First-principles data

A B_Si-B_C pair in 4H-SiC (4H polytype, charge -1, spin 1/2, on the hexagonal site of Si and the quasi-cubic site of C, about Cs symmetry, nucleus: C with 4 Si at 1.88 to 1.91 Å, 3.14 Å from the atom with the most spin, mean of 2 alike) was studied in DD-PBE0 on HSE06 geometries, where its isotropic ¹³C hyperfine coupling a equals 8.88 MHz, its axial ¹³C hyperfine coupling b (A∥ = a + 2b) equals 3.80 MHz and its net spin on the atom (in its Voronoi cell) equals 0.034 electrons.